Simulation summary

compound; space group; theory; 4p-projected electron count per Ge site in the occupied bands; 3p-projected electron count per S site in the occupied bands; S 3p-band center vs. VBM (occupied states) [eV]
Gd6Al2GeS14; P3; DFT (r2SCAN); 2.2; 4.7; -2.12